DFT results

We ran PBEsol on ZrO2 in the polar orthorhombic Pca2_1 structure doped with Si at 3.12% of cation sites and containing uncompensated O vacancies at 1.56% of O sites (stress-free, one quasi-random Zr31SiO63 cell, single domain, axis 1 the long one and 3 along the polarization as counted from fluorite) (remark: not checked against measurements) and found that its elastic constant C44 is 78 GPa, its elastic constant C55 is 76 GPa and its elastic constant C66 is 110 GPa.